{"formula": "In3GaN4", "sg": "Cm", "xc": "GFN1-xTB (tight binding)", "volume [Å³ per atom]": 16.1}